First-principles data

Q: What does DD-RSH-CAM give for Bi on Ga's site in ZnInGaO4 [R3m]?
A: The nearest-neighbour Bi–O distance, charge state +2 is 2.00 Å, the Bi displacement from the ideal lattice site, charge state +2 is 0.02 Å, the nearest-neighbour Bi–O distance, charge state +1 is 2.09 Å, the Bi displacement from the ideal lattice site, charge state +1 is 0.03 Å, the nearest-neighbour Bi–O distance, charge state 0 is 2.17 Å and the Bi displacement from the ideal lattice site, charge state 0 is 0.05 Å.

Task: estimate the DD-RSH-CAM result for bismuth replacing zirconium in zircon (ZrSiO4).
Answer: nearest-neighbour Bi–O distance, charge state +1 2.13 Å, Bi displacement from the ideal lattice site, charge state +1 0.00 Å, nearest-neighbour Bi–O distance, charge state 0 2.21 Å, Bi displacement from the ideal lattice site, charge state 0 0.00 Å, nearest-neighbour Bi–O distance, charge state -1 2.29 Å and Bi displacement from the ideal lattice site, charge state -1 0.00 Å